{"formula": "Nb4SiC3 MAX phase(20-21)", "xc": "r2SCAN+rVV10", "surface energy [J m⁻²]": 2.5}
{"formula": "chalcopyrite ZnSiAs2", "sg": "I-42d", "xc": "r2SCAN with independent particles and HSE06's gap, where absorption reaches 1 per μm", "remark": "0.33 eV above the gap", "optical absorption edge taken at α = 1 μm⁻¹ [eV]": 2.11}
{"formula": "Ba3TaAs3O", "sg": "Pnma", "case": "temperature: 300", "xc": "GGA-PBEsol", "κ_L along the c axis at 300 K from the phonon BTE with PBEsol [W/(m K)]": 1.18}
{"formula": "ScCoRu", "sg": "Imma", "xc": "GGA-PBEsol", "theoretical density [g cm⁻³]": 7.88, "formation energy with respect to competing phases [meV atom⁻¹]": 23, "N(E_F) [per eV per atom]": 0.86}